Calculated properties

alpha-quartz SiO₂, interstitial Ag atom (Agᵢ), charge 0, spin 1/2, about C2 symmetry, nucleus: O with 2 Si at 1.62 to 1.63 Å, 2.96 Å from the atom with the most spin, mean of 2 alike; DD-PBE0 on HSE06 geometries (remark: this charge is never the stable one); isotropic hyperfine interaction with the oxygen-17 nucleus: -11.3 MHz; ¹⁷O anisotropic hfi parameter (A∥ − a)/2: -0.74 MHz; ¹⁷O quadrupole coupling constant: -5.42 MHz; ∫(ρ↑ − ρ↓) dV over the atom's Voronoi cell: 0.010 electrons
monoclinic HfO₂, vacancy on the O sublattice neighboring an Al-on-Hf substitution (VO–AlHf), charge 0, spin 1/2, on the O site with 3 Hf at a mean 2.08 Å, about C1 symmetry, nucleus: O with 3 Hf at 2.05 to 2.13 Å, 4.51 Å from the atom with the most spin; r2SCAN on HSE06 geometries (remark: in a test radical the isotropic part was over 25% off the all-electron value); isotropic hyperfine interaction with the oxygen-17 nucleus: -15.2 MHz; ¹⁷O anisotropic hfi parameter (A∥ − a)/2: -4.45 MHz